Calculated properties

Task: estimate the transition-state theory with Eckart tunneling on ωB97M-V//ωB97X-D3(BJ) result for the protonolysis channel of the gas-phase WBr5 + (CH3)3CNH2 reaction leading to W((CH3)3CNH)Br4 + HBr (remark: this method missed its lab check on rates; strong spin-orbit coupling is left out).
Answer: common logarithm of the limiting high-pressure reaction probability per collision at 100 °C -9.5, common logarithm of the limiting high-pressure reaction probability per collision at 200 °C -8.9, common logarithm of the limiting high-pressure reaction probability per collision at 300 °C -8.5 and common logarithm of the limiting high-pressure reaction probability per collision at 400 °C -8.2

Task: estimate the harmonic transition-state theory on RPBE//rev-vdW-DF2 result for the reaction Ti(CH3)2Cp2* + H* → Ti(CH3)2(Cp)* + CpH* on Si/Ti-terminated Ti5Si3(0001) (remark: the program warned about an electronic state; a much lower path may exist; only an estimate, as no saddle converged).
Answer: log10 of the site-normalized forward rate constant in s⁻¹ at unit coverages, 200 °C -11.4, log10 of the site-normalized forward rate constant in s⁻¹ at unit coverages, 300 °C -7.2, log10 of the site-normalized forward rate constant in s⁻¹ at unit coverages, 400 °C -4.2 and base-10 logarithm of the per-site reverse rate constant in s⁻¹ at 300 °C and unit coverages -8.0

Q: What does RPBE give for a 5-atom Co cluster on TiN(111) terminated by a complete NH layer at the positions of the next N layer (most favorable adsorption geometry found, cluster unreacted with the surface) (remark: the same calculation in r2SCAN+rVV10 missed its lab check; the intact adatom is only metastable; rests on an intact structure that is metastable against reacting with the surface; an idealized termination)?
A: The energy per atom to break the cluster up completely into isolated adatoms on the surface is 0.19 eV and the detachment energy of one atom to an isolated adatom is -0.80 eV.

Q: What does PBE0-D3(BJ)//ωB97X-D3(BJ) give for gaseous Ru(CO)(tBu-dad)⁻ (doublet, anion of: carbonyl(1,4-di-tert-butyl-1,4-diazabutadiene)ruthenium)?
A: The ΔE_elec (quartet − doublet) is 0.09 eV.

Q: What does harmonic transition-state theory on RPBE//rev-vdW-DF2 give for TaBr5(ads) → TaBr4(ads) + Br(ads) on Si-terminated TaSi2(10-12), CH3-precovered at 6.5 nm⁻² (simulation cell of 1.53 nm² in the surface plane) (remark: the surface itself rearranges; the saddle has no imaginary mode on a rigid slab; the layer rearranges into a higher form than its reference, and a lower one may exist; getting through the layer probably has a higher barrier; may be too fast, as any rise to the separated fragments isn't counted; the reactant is unbound in this method, so this means little)?
A: The log10 of the forward rate coefficient in s⁻¹ at 200 °C is -17.5, the log10 of the forward rate coefficient in s⁻¹ at 300 °C is -12.6 and the log10 of the forward rate coefficient in s⁻¹ at 400 °C is -9.2.

Q: What does HSE give for Si_Al near the a-Al2O3/a-InGaZnO4 interface (at a depth of 0.5 Å in amorphous Al2O3 from interface 2, 4-fold coordinated by O) (remark: one site in one model; shallow levels aren't counted)?
A: The stable charge state across the a-InGaZnO4 band gap is 1 e.

Q: What does RPBE//rev-vdW-DF2 give for the reaction Zr(CH3O)(MeCp)2* → Zr(CH3O)(MeCp)* + (MeCp)* on Al-terminated D023-ZrAl3(110) (remark: the barrier may be far too high, as the path may not begin at the reactant's lowest pose; no saddle was found on the path)?
A: The barrier along the proposed path, relative to the adsorbed reactant is 0.88 eV.

Q: What does rev-vdW-DF2//r2SCAN+rVV10 give for the reaction AlMe3 → AlMe2* + Me* (dissociative adsorption) on bare (0001) face of low quartz (SiO2) terminated by siloxane groups (periodic cell with a 1.44 nm² cross section) (remark: not checked against measurements; another bond may react more easily; may be largely strain)?
A: The E(product) − E(separated reactants) is 1.50 eV.

Q: What does HSE give for near-interfacial O_i defect in an a-HfO2/a-InGaZn4O7 stack (0.1 Å from interface 2 in a-HfO2, bonded to 1 O for q = +2 and to 2 Hf + 1 In for q = -2) (remark: one site in one model)?
A: The M_tot (spin) for charge state +1 is 1 μ_B, the d(O–O), shortest bond of the O atom, q = +1 is 1.307 Å, the atomic charge of O in the intrinsic atomic orbital basis, charge state +1 is -0.18 e and the Hirshfeld spin on the main spin-bearing atom, O, q = +1 is 0.55 μ_B.

Q: What does G0W0@ωB97X-D3(BJ)//ωB97X-D3(BJ) give for gaseous MoF5(NHMe) (name: pentafluoro(methylamido)molybdenum) (remark: not checked against measurements)?
A: The electron binding energy of occupied level 7, numbered downward from the highest with degenerate levels taken together is 15.6 eV, the electron binding energy of occupied level 8, numbered downward from the highest with degenerate levels taken together is 15.7 eV, the electron binding energy of occupied level 9, numbered downward from the highest with degenerate levels taken together is 16.1 eV, the electron binding energy of occupied level 10, numbered downward from the highest with degenerate levels taken together is 16.1 eV, the electron binding energy of occupied level 11, numbered downward from the highest with degenerate levels taken together is 16.2 eV and the electron binding energy of occupied level 12, numbered downward from the highest with degenerate levels taken together is 16.8 eV.

Task: estimate the HSE result for a nearest-neighbor F_O–N_O pair in anatase titanium dioxide (charge +1, spin 1/2, about Cs symmetry, nucleus: O with 3 Ti at 1.91 to 2.00 Å, 2.75 Å from the atom with the most spin, mean of 2 alike) (remark: this charge is never the stable one).
Answer: smallest-magnitude principal value of the ¹⁷O hyperfine tensor -5.30 MHz, intermediate-magnitude principal value of the ¹⁷O hyperfine tensor -5.38 MHz, ¹⁷O A-tensor eigenvalue of largest magnitude -22.9 MHz and core contribution to the ¹⁷O Fermi contact term 4.86 MHz

Task: estimate the r2SCAN+rVV10 result for a C atom (in C5O5W; bonded to O and W; one of 3 alike) of the adsorbed product of the step W(CO)6 → W(CO)5* + CO* on uncovered (0001) face of ruthenium (surface concentration Γ = 0.99 nm⁻²) (remark: the product may have lower forms).
Answer: length of the C–O bond 1.14 Å, length of the C–W bond 2.02 Å and perpendicular height above the outermost heavy atom of the adsorbate-free substrate 4.0 Å

Task: estimate the HSE result for a nearest-neighbor As_Ge–Sb_Ge pair in diamond-cubic germanium (most stable configuration of each charge state) (remark: the pair may not be bound).
Answer: Ω_rel for q = +2 with EF at the valence-band maximum 16.0 Å³, Ω_rel for q = +2 with EF at the conduction-band minimum 32.2 Å³, ∂E^f/∂ε_biax, (001) plane, tensile ε > 0, q = +2, EF = VBM -94 meV/%, minimum ∂E_form/∂ε over orientations, uniaxial tension along [110] with lateral relaxation, charge state +2, Fermi level at Ev -47 meV/% and maximum strain derivative of the defect formation energy over orientations, uniaxial tension along [110], charge state +2, Fermi level at the VBM -45 meV/%

Task: estimate the HSE06 on r2SCAN geometries result for hexagonal GaN (P63mc) with Ti substituting for 6.25% of the Ga atoms (2.7×10²¹ cm⁻³) (periodic array of neutral dopants, undoped r2SCAN lattice, site symmetry m, no SOC) (remark: not checked against measurements; another form is close in energy, and other methods may prefer it).
Answer: Ω_cell × rms electron–dopant matrix element Mkk′ for k and k′ 0.61 Å⁻¹ apart at 1.21 eV from the band edge 29 eV Å³

Task: estimate the r²SCAN result for a Si dangling bond (backed by three Si, a centre of the Pb family) with added F near the interface of interface between SiO2 and Si(001) in model 2 (in the silicon, 1.1 Å away from interface 1) (remark: one site in one model; the site was built around H, so may be tight; a lower structure may be missing; not checked against measurements).
Answer: fluorine binding energy at εF = ε_VBM(Si), taking interstitial F at a depth of 7.2 Å in Si as the reference (positive when binding is favourable) 2.53 eV, energy released on capture of an interstitial F atom from 7.2 Å inside the Si with the Fermi level midway between the VBM and CBM of Si 2.91 eV and binding energy relative to interstitial F at a depth of 7.2 Å in the Si (positive if bound) with the Fermi level at the Si conduction band minimum 2.77 eV

Q: What does RPBE//rev-vdW-DF2 give for the elementary step SiH3Cl(ads) → SiH3(ads) + Cl(ads) on CO-precovered (5.7 nm⁻²) δ-Ni2Si(100) with Ni termination, indexed in the b < a < c setting (simulation cell of 1.05 nm² in the surface plane) (remark: the layer rearranges into a higher form than its reference, and a lower one may exist; it may split as it lands; the barrier may be too high, as the path starts above the reactants' lowest state; no saddle was found on the path)?
A: The barrier along the proposed path, relative to the adsorbed reactant is 1.25 eV.

Q: What does r2SCAN+rVV10 give for single Cd atom on freestanding 1T-SnS2 monolayer with one S vacancy in the top S layer (adsorption geometry, approach from the underside) (remark: this method missed its lab check)?
A: The height above the mid-plane of the sheet is -2.50 Å.

Q: What does HSE give for a nearest-neighbor O_As–H_i pair in zinc-blende gallium arsenide [F-43m] (spin state with total moment 1 μB for defect charge +1 and 0 μB for defect charge 0, metastable form of the defect at charge 0) (remark: one charge is never the lowest (negative U); it has rearranged away from the named sites; such values missed their lab check)?
A: The E_rel (q = 0, from the q = +1 geometry) is 0.61 eV.

Q: What does HSE give for a Ga vacancy near the interface of SiO2 on GaN(1-100) (1.5 Å into the GaN from interface 2, at a site bonded to 4 N, Fermi level at the VBM of GaN, against α-Ga) (remark: one site in one model; a hybrid's energy for a metal is a doubtful reference; not checked against measurements)?
A: The ΔHf (q = 0) is 7.58 eV, the ΔHf (q = -1) is 8.90 eV and the ΔHf (q = -2) is 10.65 eV.

Q: What does r²SCAN give for an additional O atom in a-ZrB2 (2.10, 2.12, 2.14 and 2.19 Å from four nearby zirconium atoms, at one cell's lowest-energy site) (remark: a learned potential made the glass)?
A: The wavenumber of the lowest of three localised oxygen modes in a rigid host is 435 cm-1, the partial-Hessian vibrational frequency (only the O atom displaced, middle of three modes) is 444 cm-1 and the O vibrational frequency (frozen host, highest of three modes) is 513 cm-1.

Task: estimate the r2SCAN with HSE06 band edges result for Cd_Y in trigonal yttrium oxyfluoride (remark: the carriers may be the host's own; a charge may not be stable; the host's gap may be too narrow; the carriers probably lie mostly on the host's atoms; this method missed its lab check).
Answer: transition level ε(+1/0) measured from the VBM 1.11 eV and transition level ε(+1/0) measured down from the CBM 5.53 eV

Q: What does HSE give for Zr on La's site next to interstitial H in hexagonal La2O3 [P-3m1] (charge +1, spin 1/2, about C1 symmetry, nucleus: O with 1 Zr at 2.17 Å and 3 La at 2.48 to 2.57 Å, 2.52 Å from the atom with the most spin) (remark: this charge is never the stable one)?
A: The smallest-magnitude principal value of the ¹⁷O hyperfine tensor is -5.78 MHz, the intermediate-magnitude principal value of the ¹⁷O hyperfine tensor is -6.05 MHz, the ¹⁷O A-tensor eigenvalue of largest magnitude is -19.4 MHz and the core contribution to the ¹⁷O Fermi contact term is 2.83 MHz.

Q: What does TASK on r2SCAN geometries give for GaAlAs2 (space group P-4m2) in which Si replaces 6.25% of the Ga atoms (6.8×10²⁰ cm⁻³) (ordered alloy phase, periodic dopants in the neutral charge state, undoped r2SCAN lattice vectors, spin-orbit effects omitted) (remark: the same calculation in HSE06 missed its lab check)?
A: The theoretical bandgap shift upon doping, measured between the host-like band edges is -0.070 eV.

Q: What does r²SCAN give for P on Ge's site next to interstitial O in zinc-blende SiGe [F-43m] (an ordered alloy, charge -1, C2v symmetry, local vibrational mode: the 2nd highest of 8)?
A: The proportion of the vibrational mode's kinetic energy localised on the oxygen of the defect is 0.49, the fraction of the mode's kinetic energy on a Si atom 1.72 Å from the defect's O atom (larger fraction of 2 such atoms) is 0.21, the lesser of the fractional contributions to the mode kinetic energy from the 2 Si neighbours 1.72 Å away from the O of the defect is 0.21, the proportion of the vibrational mode's kinetic energy localised on the phosphorus of the defect is 0.07 and the displacement angle θ relative to ⟨100⟩ (defect O) is 0 degrees.